Computed values

gaseous ReH4⁻, quintet, anion of: rhenium tetrahydride; ωB97X-D3(BJ); net atomic charge of rhenium in the Hirshfeld scheme -0.14 e; q_Hirshfeld per H atom -0.22 e; Hirshfeld N_α − N_β for the Re atom 3.76; integrated spin density on each H atom (Hirshfeld partitioning) 0.06
a-InGaZnO4 (cooling rate 3 K/ps), O atom (bonded to 2 In and 2 Zn; 3.05 Å from the defect) at interstitial H (charge -1; as a hydroxyl; nearest metals In at 2.5 Å, Zn at 2.6 Å, In at 2.6 Å, Ga at 2.8 Å and Zn at 2.8 Å); DFT-r2SCAN (remark: not checked against measurements; a learned potential made the glass; it may ionize in a larger cell; metals trap two of the electrons, and in HSE06 such forms are almost never as stable as charge +1; without the cell's charged background, about 0.2 eV higher per unit of positive charge; with the core hole its sign may differ); O 1s binding energy shift in the initial-state approximation, relative to the O mean in the pristine film -0.51 eV; O 1s binding energy shift without final-state effects, relative to the same atom in the absence of the defect -0.65 eV
H2S/NH-terminated TiN(111), NH filling the next N layer, intact molecule, surface coverage 1.08 nm^-2; RPA@PBEsol//r2SCAN+rVV10 (remark: not checked against measurements; an idealized termination); adsorption energy E_ads (negative = exothermic) -0.18 eV
amorphous Al2O3 with 7.2×10¹⁴ OH/cm², reaction O-H* + Si(nBu)(OH)3 → O-Si(nBu)(OH)2* + H2O (Si(nBu)(OH)3 = butyltrihydroxysilane), A = 1.11 nm² per cell; r2SCAN+rVV10 (remark: one patch of a glass that a learned potential made; the saddle covers only part of the step; the slab has a lower form); lower bound on ν_imag of the transition state 308 cm-1
4H-SiC [P63mc], Cl on C's site next to interstitial H, 4H polytype, charge -1, spin 1/2, on the hexagonal site of C, about C1 symmetry, nucleus: Cl with 3 Si at 2.15 to 2.47 Å, part of the defect, 2.47 Å from the atom with the most spin; DFT-HSE06; ³⁵Cl quadrupole coupling constant -19.1 MHz; EFG asymmetry parameter η 0.66; site spin magnetisation (Voronoi-cell integration) 0.020 electrons; net s-electron spin within the atom's projector augmented-wave sphere 0.002 electrons; atomic p spin population ρ_p (PAW sphere) 0.010 electrons; N_d↑ − N_d↓ in the atom's PAW sphere 0.003 electrons
tetragonal TaP [#109], freestanding (100) thin film (t = 0.5 nm), 3 ML thick; DFT-r2SCAN (remark: magnetic here, unlike the bulk, perhaps spuriously); density of states at the Fermi level 0.492 states/(eV atom)
thermal ALD of CoAl on Al/Co-terminated CoAl(110) from Co(EtCp)2, then Al(CH3)3, then H2, doses: 10 Pa for 2 s then 100 Pa for 10 s then 100 Pa for 10 s, with 5 s purges; a mean-field microkinetic model on optB88-vdW//rev-vdW-DF2 (worse than guessing on published processes) (remark: this model missed its lab check; the model has no sink for the precursor's carbon, so any that stays limits growth; no growth of CoAl; that may be false, as this functional puts deposition too far uphill; not yet steady); net GPC (Al, 100 °C) 0.00 atoms/nm²; net GPC (Co, 100 °C) 0.00 atoms/nm²
diamond cubic Si [Fd-3m], Te on Si's site next to interstitial Cl, charge +1, atom: Cl with 1 Si at 2.07 Å and 1 Te at 2.73 Å, part of the defect; PBEsol ΔSCF on r2SCAN geometries (remark: such values missed their lab check, which had only other elements; one k-point can split like atoms by about 0.3 eV); Cl 2p core-level binding energy shift relative to interstitial Cl in charge state +1 -1.08 eV
methylated amorphous SiO2 (a model of SiOCH), with 2.8 Si-CH3 and 1.4 OH per nm², full inhibitor layer of ethanol (bound by EtOH → C2H5O* + H*, opening a bond of the surface), 1.45 nm² cell, 3.4 molecules per nm²; r2SCAN+rVV10 (remark: one patch of a glass that a learned potential made; sensitive to the site; the slab may have a lower form; this layer may not form); mean surface-adsorbate O-Si bond length 1.63 angstrom; mean Bader charge summed over the atoms of a molecule's largest adsorbed fragment -0.83 e; Δμ per cell vs. the uninhibited surface (positive for positive end outward) 0.28 e Å
gas-phase dissociative electron attachment e⁻ + BCl(OtBu) → BCl⁻ + OtBu; B2GP-PLYP-D3(BJ)//ωB97X-D3(BJ) (remark: not checked against measurements); thermodynamic threshold (T = 0 K) 4.43 eV
layered Y-doped Pca2₁ ZrO2, Y on 12.5% of cation sites filling adjacent cation planes ⊥ b in turn, with compensating vacancies on 3.12% of O sites, Zr28Y4O62 periodic cell, no epitaxial constraint, relaxed lattice; r2SCAN+rVV10 (remark: the polar phase is strongly distorted); volume per cation 34.46 Å^3; d_polar, anion average, referenced to fluorite sites 0.179 angstrom
cubic perovskite SrTiO3, Nb dopant on a Ti site, chemical potentials referenced to the elemental phases; DFT-HSE06 (remark: a hybrid suits this metal reservoir poorly; not checked against measurements); energy of defect formation with the Fermi level at the gap centre -0.08 eV; thermodynamically stable charge state at E_F = E_VBM + E_g/2 1 e; defect formation energy of the +1 charge state for E_F at the valence band edge -1.74 eV
amorphous Ta2O5, reaction Ta-O + NH3 → Ta-NH2 + H-O of one molecule with one Ta-O bond, at one 2.04 Å bond picked for a low transition state, with the attacked Ta bonded to 6 O, and the leaving O to 2 Ta at an angle of 159° to the bond; r2SCAN+rVV10 (remark: a learned potential made the glass; other bonds change too; rough, as the saddle's unstable mode wasn't resolved; the attacked bond doesn't fully break; includes a lasting rearrangement of the glass; a higher saddle may lie on the way); ZPE correction to the TS energy (relative to the gas-phase molecule and the empty glass) 0.03 eV
dissociation of adsorbed PH2 into adsorbed PH and H on Mo/N-terminated β-Mo2N(001); r2SCAN+rVV10//rev-vdW-DF2 (remark: the same calculation in rev-vdW-DF2 missed its lab check; the saddle is mainly another motion than the bond's breaking); activation energy from the adsorbed reactant 0.03 eV
amorphous In-Ga-Zn-O (In:Ga:Zn = 1:1:4), O atom (neighbours Zn at 1.97 Å (which has 4 O), Zn at 1.99 Å (4 O), Zn at 2.01 Å (4 O), Zn at 2.03 Å (4 O)), pristine, quenched model 3; r2SCAN ΔSCF (remark: not checked against measurements; a learned potential made the glass); O 1s XPS binding energy shift vs. the mean over O atoms in the defect-free film -0.48 eV
zinc blende AlN doped with 8.33% B on the cation sites, cell and ions relaxed to zero stress, single Al44B4N48 SQS cell; DFT-r2SCAN (remark: not checked against measurements); E − E_wz 40.8 meV per formula unit
Si-N bond-breaking reaction in wet etching of silicon nitride by aqueous HF plus H3O⁺ (cluster model Si(NH2)2F-NHSiH3), 3 additional explicit water molecules, 1 M preassociated etchant, associative pathway; ωB97M-V/SMD//B3LYP-D4 (remark: this method missed its lab check); Gibbs energy change ΔG for forming the prereaction complex from the separated reactants at 25 °C -12.2 kJ mol⁻¹; ΔG(separated reactants → TS1) for Si-F formation with 3 H transfers at 25 °C -6.3 kJ mol⁻¹; free-energy difference at 25 °C (first intermediate, an adduct, minus separated reactants) -97.4 kJ mol⁻¹; Gibbs free energy of TS2 (Si–O bond formation) relative to the separated reactants at 25 °C -86.3 kJ mol⁻¹; G(INT2, adduct) − G(separated reactants) at 25 °C -115.0 kJ mol⁻¹; Gibbs energy ΔG at 25 °C of the third intermediate (an adduct) referenced to infinitely separated reactants -96.6 kJ mol⁻¹
bare Pt(111) slab, one impact of a neutral 4 eV Xe atom, incident angle 45° (0° = normal), undeflected path 1.37 Å from one Pt and 0.74 Å from a second, both in the top layer, sample at 0 K, depths referenced to the topmost host atom, negative outward; r2SCAN molecular dynamics (remark: one trajectory, not a mean); projectile depth in the 142.3 fs snapshot -2.14 angstrom; projectile depth in the 172.3 fs snapshot -2.18 angstrom; projectile depth in the 244.3 fs snapshot -2.87 angstrom; projectile depth in the 280.3 fs snapshot -3.27 angstrom; projectile depth in the 316.3 fs snapshot -3.67 angstrom; projectile depth in the 388.3 fs snapshot -4.45 angstrom
third transition state in the aqueous cleavage of the Si-O bond of Si(OH)2F-OSiH3 (a cluster model of SiO2) by HF with H3O⁺, 3 further explicit waters, etchant at 1 mol/L, its parts already together, associative path; at this point: Si-O breaks; B3LYP-D4/C-PCM; Si(central)–O(leaving) bond length 2.272 angstrom; imag. freq. (abs. value) 123 cm-1
cubic Cu [#225], pair of carbon interstitials, 108 host sites per supercell, solute spacing 1.34 Å, CN = 4 (Cu) for one C and 6 (Cu) for the other, 3 host atoms common to both coordination shells; PBEsol on rescaled r2SCAN geometries (remark: not checked against measurements); binding energy E_b (positive values indicate an attractive interaction) -0.311 eV
antiparallel-stacked PtSe2 bilayer in the AbC AcB configuration, +2% in-plane biaxial strain, sites labeled bottom to top, uppercase for anions and lowercase for cations; rev-vdW-DF2 with spin-orbit coupling (remark: not checked against measurements); difference in mean electrostatic potential at the atomic sites (upper layer minus lower) 74.8 mV
gaseous Pt(MeCp)Me, name: methyl(methylcyclopentadienyl)platinum; ωB97M-V without VV10//ωB97X-D3(BJ) (remark: not checked against measurements; a ground state's spin is unsure); mean static electronic polarisability 18.0 Å^3
gas-phase dissociation SnF4(SMe2)⁻ → SnF3(SMe2)⁻ (as loosely held pieces) + F; ωB97M-V//ωB97X-D3(BJ) (remark: not checked against measurements); D(0 K) 2.75 eV
α-Ga2O3 [#167], Hf dopant on a Ga site, charge state +1; HSE06 (partly with r2SCAN force constants) + T-matrix (remark: not checked against measurements; the defect's scattering is probably a little low; a weak resonance can come from the cell's size); phonon frequency at the scattering resonance 3.0 THz